KGa3 [No. 22], tin dopant on a gallium site (Sn_Ga) (5-fold site), 1 in 18 by r²SCAN+SOC (remark: doubtful: it includes the strain energy of another functional's geometry) -> ΔE_sub 0.7 eV
BaGdO2 (11-20) [No. 166], 5.3 Å film by DFT-HSE06 -> electron work function 2.5 eV